DFT results

FePdAl2 (space group P4/mmm)
functional: DFT-PBEsol
density of states within about 0.2 eV of the Fermi level: 0.292 states/eV per atom
mean Fermi velocity: 4.757 10⁵ m/s

Nb13Au3 (space group No. 47), neutral Au vacancy (V_Au) (site 1 of 2), supercell of 32 atoms
functional: DFT-r2SCAN
density of states within about 0.4 eV of the Fermi level: 1.049 states/eV per atom

Ag3In (space group No. 139)
functional: DFT-HSE06
density of states within about 0.2 eV of the Fermi level: 0.276 states/eV per atom
mean Fermi velocity: 13.34 10⁵ m/s

In2Se2S3 (space group No. 12)
functional: DFT (LDA)
remark: doubtful: it includes the strain energy of another functional's geometry
energy of mixing from In2Se5 and In2S5 in the C2/m structure: -6.594 meV/atom

ZrVTe4 (space group No. 10), 2D sheet, 2 monolayers
functional: HSE06+D3(BJ)
net magnetic moment: 0.27 μB/atom

FePt3 (space group No. 139), (100)-oriented surface, slab thickness = 7.7 Å
functional: PBEsol+DMFT
largest lasting moment of a d shell in the paramagnet: 2.951 μB
largest instantaneous moment of a d shell: 3.063 μB

h-ditungsten trinitride, C on the N site (C_N) (3-fold site), substituted fraction x = 1/24
functional: DFT (LDA)
density of states within about 0.4 eV of the Fermi level: 0.419 states/eV per atom

LaYAgZn (space group P4mm)
functional: r2SCAN+SOC
theoretical band gap: 0.00 eV